According to WC, a neutral Te vacancy (next to 1 Cd, 2 Mg and 1 Zn) in Mg2CdZnTe4 in Cm (32-atom cell, from the pure elements) has a ΔEf of 3.05 eV. According to PBEsol, HfZrTi₂O₈ in I-4, #82 has a mean atomic volume of 10.5 Å3/atom.